Computed values

When the gas-phase reaction SiHCl3 + H2O → SiHCl2(OH) + HCl is calculated with r2SCAN-D4//PBE0-D3(BJ) (remark: not checked against measurements; the barrier from the reactants' complex may be much higher), the one-step activation enthalpy at 298 K relative to the separated reactants is 60.7 kJ mol⁻¹.